| compound | case | method | remark | enthalpy relative to the separated reactants at 298 K [kJ mol⁻¹] |
|---|---|---|---|---|
| association complex formed by MoBr4 and SiH2Cl2 in the gas phase before they exchange ligands to yield MoHBr3 and SiHBrCl2 | triplet electronic state | PW6B95-D3(BJ)//ωB97X-D3(BJ) | not checked against measurements | -12.7 |